DFT results

We ran r²SCAN+rVV10 on the reconstructed C54 TiSi2(001) slab with 11.5 S per nm² adsorbed (surface unit cell of 1.57 nm²) (remark: a rebuilt layer, which a real surface needn't reach) and found that its broken backbonds per supercell is 38.
We ran HISS on W incorporated on the Ga sublattice (W_Ga) in zinc-blende GaAs (space group F-43m) (spin state with total moment 2 μB for defect charge +1 and 1 μB for defect charge 0) (remark: the spin is unsure; such values missed their lab check) and found that its emission FWHM at 0 K for electron capture in charge state +1 is 0.10 eV and its PL FWHM (0 K, hole capture, initial charge 0) is 0.10 eV.
When Be diffusion via vacancies in IrSi (space group Pnma) (Si-site species + V_Si pair, cell setting with b < a < c) is calculated with PBEsol on r²SCAN geometries (remark: the same calculation in r2SCAN missed its lab check), the Q at fixed vacancy concentration is 0.79 eV.
We ran r²SCAN+rVV10 on vacancy-compensated K-doped ZrO2 in the antipolar Pbca structure, 6.25% K on cation sites, 4.69% V_O on O sites (no applied stress, one SQS realization with cell contents Zr30K2O61) (remark: not checked against measurements; a more distorted form of the stress-free polar phase is lower) and found that its energy relative to the polar o-phase (Pca2_1) is -23.2 meV per formula unit.
When Ta3B4 (space group Immm) is calculated with r²SCAN + Boltzmann transport (remark: this method missed its lab check), the ρ_a(373 K), phonon-limited is 10.5 μΩ cm, the electron-phonon resistivity at 373 K along [010] is 13.8 μΩ cm, the electron-phonon resistivity at 373 K along [001] is 15.2 μΩ cm and the directionally averaged electron-phonon resistivity at 373 K is 12.8 μΩ cm.
When the P-Sc pair (P_C–Sc_Si) in 4H-SiC (4H polytype, charge +1, spin 1/2, on the quasi-cubic site of C and the quasi-cubic site of Si, about Cs symmetry, nucleus: Si with 4 C at 1.86 to 1.88 Å, 1.86 Å from the atom with the most spin, mean of 2 alike) is calculated with DD-PBE0 on HSE06 geometries (remark: the isotropic part lacks core polarization), the ²⁹Si isotropic hyperfine coupling constant is 25.6 MHz and the ²⁹Si dipolar hyperfine coupling T (A∥ = a_iso + 2T) is 0.50 MHz.
When a (100)-oriented freestanding β-Ga2O3 (C2/m) film 6 cation layers thick (indexed on a 12.2 × 3.0 × 5.8 Å cell, 2×1 cell, bare, doped with 1 Si for Ga and 1 N for O per 35 Å² cell, dopants in the outermost cation layer) is calculated with PBEsol on r²SCAN+rVV10 geometries (remark: the same calculation in r2SCAN+rVV10 missed its lab check), the segregation energy, E(Si at this site) − E(Si at slab center) is 0.167 eV per Si.
When non-polar orthorhombic (Pbcn) HfO2 with Ce on 12.5% of the cation sites (clamped to the polar phase's (111) plane at +2% biaxial strain, in its own lowest orientation, one quasi-random Hf28Ce4O64 cell) is calculated with r²SCAN+rVV10, the Ce effective coordination number is 6.3, the d_mean(Ce), bond length is 2.277 Å, the Hf effective coordination number is 5.9, the d_mean(Hf), bond length is 2.098 Å, the O effective coordination number is 2.9 and the d_mean(O), bond length is 2.113 Å.